CH3NC* on Cu(111)
functional: rev-vdW-DF2
closest C(ads)–Cu(surf) contact: 1.97 Å
longest carbon-nitrogen bond length in the adsorbate: 1.43 Å
longest carbon-hydrogen bond length in the adsorbate: 1.11 Å